Simulation summary

bare, unpassivated (10-10) GaN, Cl atom (bonded to Ga of the surface) of reacted Si2Cl6 (split into Cl4Si2 (on Ga and N) and 2 × Cl (on Ga)), coverage 1.01 per nm²; r²SCAN+rVV10 (remark: other products may be lower); Cl–Ga bond length to the surface 2.19 Å; Δz above the uppermost heavy atom of the adsorbate-free surface 2.1 Å
amorphous indium gallium zinc oxide with an atomic ratio of In:Ga:Zn = 1:3:2, O atom (bonded to 1 Ga and 3 Zn; 3.38 Å from the defect) at interstitial H (charge -1; as H on metal; nearest metals Zn at 1.6 Å, Ga at 1.9 Å, Ga at 2.7 Å, Zn at 2.7 Å and Zn at 3.6 Å); r²SCAN (remark: not checked against measurements; a learned potential made the glass; usually not the lowest form at this charge; without the cell's charged background, about 0.2 eV higher per unit of positive charge; with the core hole its sign may differ); ΔE_B(O 1s, initial state) with respect to the pristine-film O average -0.02 eV; initial-state O 1s core-level binding energy shift relative to the same atom in the defect-free structure 0.15 eV
beta-gallium sesquioxide, vacancy–sulfur complex (v_O–S_O), on the O site with 3 Ga neighbours at a mean 1.91 Å and the O site with 3 Ga neighbours at a mean 1.91 Å, net spin 0 μB at charge +2 and 1 μB at charge +1, in a metastable form at charge +2; HSE06 (remark: one charge is never the lowest (negative U); such values missed their lab check); Franck–Condon shift d_FC in charge state +2, from the geometry of charge state +1 1.45 eV
one Na atom on free-standing pristine graphene, at 2% biaxial tension, where it lands; r²SCAN+rVV10 (remark: the spin state depends on the k-mesh); m_Hirshfeld(Na) 0.00 Bohr magnetons; total spin moment M_tot 0.0 Bohr magnetons